[r2SCAN+rVV10] pyridine adsorbed on bare monoclinic ZrO2(-111), molecularly adsorbed at 0.75 per nm²: deformation energy of the surface = 0.26 eV, deformation energy of the adsorbate = 0.03 eV, interaction energy of the deformed adsorbate and surface = -1.70 eV, nonlocal dispersion term of the adsorption energy = -0.35 eV
[r2SCAN+rVV10] hexafluorobutadiene adsorbed on bare TiN(100), coverage 0.86 per nm², intact (remark: partly dissociated, with a bond stretched by over 18%; at best metastable, as a reacted form is lower in r2SCAN+rVV10): deformation energy of the surface = 0.81 eV, deformation energy of the adsorbate = 5.37 eV, interaction energy of the deformed adsorbate and surface = -8.74 eV, nonlocal dispersion term of the adsorption energy = -0.52 eV
[r2SCAN+rVV10] W(NtBu)2(NMe2)2 adsorbed on hydroxylated hexagonal La2O3(0001), with 10.0 OH per nm², molecularly adsorbed at 0.83 per nm² (remark: one of several forms of this termination; the surface is metastable, as it has a lower form; a bond of the surface opens): deformation energy of the surface = 0.72 eV, deformation energy of the adsorbate = 1.64 eV, interaction energy of the deformed adsorbate and surface = -3.75 eV, nonlocal dispersion term of the adsorption energy = -0.98 eV
[r2SCAN+rVV10] EtSH adsorbed on bare C54-TiSi2(001), molecularly adsorbed at 0.64 per nm² (remark: the thin slab distorts; the surface is metastable, as it has a lower form): deformation energy of the surface = 0.04 eV, deformation energy of the adsorbate = 0.01 eV, interaction energy of the deformed adsorbate and surface = -1.26 eV, nonlocal dispersion term of the adsorption energy = -0.26 eV
[r2SCAN+rVV10] C₂H₄ on H-terminated Si₀.₅Ge₀.₅(100)-(2×1), with one H per dimer atom, molecularly adsorbed at 0.82 per nm² (remark: one random arrangement of the alloy; at best metastable, as a reacted form is lower in r2SCAN+rVV10): deformation energy of the surface = 0.00 eV, deformation energy of the adsorbate = 0.00 eV, interaction energy of the deformed adsorbate and surface = -0.17 eV, nonlocal dispersion term of the adsorption energy = -0.13 eV, zero-point energy change on adsorption = 0.02 eV, highest harmonic wavenumber of the adsorbate = 3215 cm-1
[r2SCAN+rVV10] C₂H₄ on α-cristobalite SiO₂(101) with 4.9 Si-CH₃/nm², molecularly adsorbed at 0.61 per nm²: deformation energy of the surface = 0.02 eV, deformation energy of the adsorbate = 0.00 eV, interaction energy of the deformed adsorbate and surface = -0.22 eV, nonlocal dispersion term of the adsorption energy = -0.15 eV, zero-point energy change on adsorption = 0.03 eV, highest harmonic wavenumber of the adsorbate = 3216 cm-1
[r2SCAN+rVV10] TMIn adsorbed on the clean Ni(111) surface, molecularly adsorbed at 1.20 per nm² (remark: at best metastable, as a reacted form is lower in r2SCAN+rVV10): deformation energy of the surface = 0.03 eV, deformation energy of the adsorbate = 0.05 eV, interaction energy of the deformed adsorbate and surface = -0.66 eV, nonlocal dispersion term of the adsorption energy = -0.36 eV
[r2SCAN+rVV10] InCp adsorbed on hydroxylated β-Ga2O3(010), with 5.8 terminal OH and 5.8 bridging OH per nm², molecularly adsorbed at 0.73 per nm²: deformation energy of the surface = 0.12 eV, deformation energy of the adsorbate = 0.02 eV, interaction energy of the deformed adsorbate and surface = -0.93 eV, nonlocal dispersion term of the adsorption energy = -0.42 eV
[r2SCAN+rVV10] PH3 adsorbed on hydroxylated wurtzite ZnO(0001), with 5.6 bridging OH per nm², coverage 0.92 per nm², intact (remark: the slab has an unscreened polarization field; a bond of the surface opens): deformation energy of the surface = 0.45 eV, deformation energy of the adsorbate = 0.05 eV, interaction energy of the deformed adsorbate and surface = -0.99 eV, nonlocal dispersion term of the adsorption energy = -0.19 eV, zero-point energy change on adsorption = 0.09 eV, highest harmonic wavenumber of the adsorbate = 2483 cm-1
[r2SCAN+rVV10] Hf(NMe2)4 adsorbed on fluorinated monoclinic HfO2(001), with 7.6 bridging F per nm², molecularly adsorbed at 0.95 per nm² (remark: one of several forms of this termination; the surface is metastable, as it has a lower form): deformation energy of the surface = 1.42 eV, deformation energy of the adsorbate = 2.59 eV, interaction energy of the deformed adsorbate and surface = -7.52 eV, nonlocal dispersion term of the adsorption energy = -1.15 eV
[r2SCAN+rVV10] SiMe2(NMe2)2 adsorbed on β-Si3N4(0001) with 6.0 OH and 6.0 NH per nm², molecularly adsorbed at 0.67 per nm² (remark: the surface is metastable, as it has a lower form): deformation energy of the surface = 0.45 eV, deformation energy of the adsorbate = 0.16 eV, interaction energy of the deformed adsorbate and surface = -1.60 eV, nonlocal dispersion term of the adsorption energy = -0.48 eV
[r2SCAN+rVV10] C₂H₄ adsorbed on Si(110)-(1×1)-H with monolayer H termination of the top Si atoms, molecularly adsorbed at 0.80 per nm² (remark: at best metastable, as a reacted form is lower in r2SCAN+rVV10): deformation energy of the surface = 0.00 eV, deformation energy of the adsorbate = 0.00 eV, interaction energy of the deformed adsorbate and surface = -0.16 eV, nonlocal dispersion term of the adsorption energy = -0.11 eV, zero-point energy change on adsorption = 0.02 eV, highest harmonic wavenumber of the adsorbate = 3219 cm-1
[r2SCAN+rVV10] MgCp2 adsorbed on bare rutile SnO2(110), molecularly adsorbed at 0.78 per nm² (remark: partly dissociated, with a bond stretched by over 18%): deformation energy of the surface = 2.19 eV, deformation energy of the adsorbate = 3.93 eV, interaction energy of the deformed adsorbate and surface = -9.51 eV, nonlocal dispersion term of the adsorption energy = -0.87 eV
[r2SCAN+rVV10] MeSH adsorbed on fluorinated α-Al2O3(0001), with 15.3 bridging F per nm², coverage 0.73 per nm², intact: deformation energy of the surface = 0.01 eV, deformation energy of the adsorbate = 0.00 eV, interaction energy of the deformed adsorbate and surface = -0.24 eV, nonlocal dispersion term of the adsorption energy = -0.15 eV, zero-point energy change on adsorption = 0.02 eV, highest harmonic wavenumber of the adsorbate = 3141 cm-1
[r2SCAN+rVV10] CH2F2 adsorbed on Ir(111), with a quarter layer of O in fcc hollows (2×2), coverage 0.98 per nm², intact: deformation energy of the surface = 0.01 eV, deformation energy of the adsorbate = 0.01 eV, interaction energy of the deformed adsorbate and surface = -0.42 eV, nonlocal dispersion term of the adsorption energy = -0.23 eV, zero-point energy change on adsorption = 0.02 eV, highest harmonic wavenumber of the adsorbate = 3135 cm-1
[r2SCAN+rVV10] HexSH adsorbed on bare Ru(0001), coverage 0.99 per nm², intact (remark: at best metastable, as a reacted form is lower in r2SCAN+rVV10): deformation energy of the surface = 0.10 eV, deformation energy of the adsorbate = 0.08 eV, interaction energy of the deformed adsorbate and surface = -2.48 eV, nonlocal dispersion term of the adsorption energy = -0.76 eV